Calculated properties

Calculations on SiHCl3 adsorbed on hydroxylated anatase TiO2(001), with 4.7 terminal OH per nm² (coverage 0.78 per nm², intact) with r2SCAN+rVV10 (remark: distant slab atoms move, so it may depend on the cell's size; the real surface's reconstruction is left out) yield a shortest bond from adsorbate Cl to surface Ti of 2.51 Å, a shortest bond from adsorbate Si to surface O of 1.65 Å, a shortest hydrogen bond (O-H···Cl, from the surface's H to the acceptor) of 2.42 Å, a largest change in Si-Cl bond length on adsorption of 0.265 Å and a largest change in Si-H bond length on adsorption of -0.005 Å.